Calculated properties

Al GB diffusion in fcc Rh (along the Σ3(112)[1-10] STGB)
functional: DFT (PBEsol)
remark: the same calculation in r2SCAN missed its lab check
diffusion activation energy along [1-10], including any defect formation: 2.67 eV
diffusion activation energy along [11-1], including any defect formation: 2.72 eV
activation energy difference relative to bulk diffusion, along the easiest direction: -1.14 eV
activation energy of the triple product sδD_gb minus that of bulk diffusion (easiest direction): -1.25 eV

N diffusion along the Σ7 (21-30)[0001] symmetric tilt grain boundary in hcp Ru
functional: RPBE
remark: the same calculation in r2SCAN missed its lab check
diffusion activation energy along [0001], including any defect formation: 0.50 eV
diffusion activation energy along [4-510], including any defect formation: 1.67 eV
activation energy difference relative to bulk diffusion, along the easiest direction: -0.38 eV
activation energy of the triple product sδD_gb minus that of bulk diffusion (easiest direction): -1.96 eV

Si GB diffusion in fcc Ir (along the Σ3(111)[1-10] STGB)
functional: DFT (r2SCAN)
remark: this method missed its lab check
diffusion activation energy along [1-10], including any defect formation: 2.81 eV
diffusion activation energy along [11-2], including any defect formation: 2.81 eV
activation energy difference relative to bulk diffusion, along the easiest direction: -0.41 eV
activation energy of the triple product sδD_gb minus that of bulk diffusion (easiest direction): -0.53 eV

Ru diffusion along the coincidence interface of Cu(111) with Ti-terminated TiN(111), matched at 4:3 surface cells, rotated by 30°, TiN strained by -2.4% and -2.4%
functional: RPBE
remark: the same calculation in r2SCAN missed its lab check; an idealized interface
diffusion activation energy along [-101], including any defect formation: 1.59 eV
diffusion activation energy along [1-21], including any defect formation: 1.59 eV